1. Y3Pd7Ga4 (C2/m): r2SCAN volume-normalised absorption cross-section of a small spherical particle in water over 400–700 nm 18 μm²/μm³, volume-normalised absorption cross-section of a small spherical particle in water over 700–1350 nm 5.3 μm²/μm³
2. AuIn2Y3 (P4/mmm, no. 123): r2SCAN volume-normalised absorption cross-section of a small spherical particle in water over 400–700 nm 17 μm²/μm³, volume-normalised absorption cross-section of a small spherical particle in water over 700–1350 nm 5.2 μm²/μm³
3. SmNiGe (Pnma): r2SCAN volume-normalised absorption cross-section of a small spherical particle in water over 400–700 nm 14 μm²/μm³, volume-normalised absorption cross-section of a small spherical particle in water over 700–1350 nm 7.0 μm²/μm³
4. Bi2CuHf6 (P-62m, no. 189): r2SCAN volume-normalised absorption cross-section of a small spherical particle in water over 400–700 nm 14 μm²/μm³, volume-normalised absorption cross-section of a small spherical particle in water over 700–1350 nm 4.8 μm²/μm³
5. RhPtP (F-43m): r2SCAN volume-normalised absorption cross-section of a small spherical particle in water over 400–700 nm 17 μm²/μm³, volume-normalised absorption cross-section of a small spherical particle in water over 700–1350 nm 5.5 μm²/μm³
6. MgTi2V (P4/mmm, no. 123): r2SCAN volume-normalised absorption cross-section of a small spherical particle in water over 400–700 nm 13 μm²/μm³, volume-normalised absorption cross-section of a small spherical particle in water over 700–1350 nm 5.0 μm²/μm³
7. Cu2P2Zr (P-3m1, no. 164): r2SCAN volume-normalised absorption cross-section of a small spherical particle in water over 400–700 nm 11 μm²/μm³, volume-normalised absorption cross-section of a small spherical particle in water over 700–1350 nm 5.5 μm²/μm³
8. Mg3Pd2Sn (P4/mmm): r2SCAN volume-normalised absorption cross-section of a small spherical particle in water over 400–700 nm 18 μm²/μm³, volume-normalised absorption cross-section of a small spherical particle in water over 700–1350 nm 2.6 μm²/μm³